DFT results

compound, case, method, zero-point energy [eV], lowest harmonic vibrational frequency [cm⁻¹], highest harmonic vibrational frequency [cm⁻¹]
gaseous MoH2F4, name: tetrafluorodihydridomolybdenum, ωB97X-D3(BJ), 0.693, 104, 2168